Calculations on Ca1 H2 Te2 (space group P-3m1) with rVV10 yield a bulk modulus of 15 GPa.

With r2SCAN meta-GGA, we obtain for Hf3 Pt1 (space group Pm-3n) (on the lattice of Ti3Pt) a bulk modulus of 327 GPa.

Calculations on Nb2 Ni7 (space group C2/m) with MACE-MPA-0 (machine-learned potential) yield a bulk modulus of 228 GPa.

With MACE-MPA-0 (machine-learned potential), we obtain for C4 Nb4 V1 (space group I4/m) a bulk modulus of 227 GPa.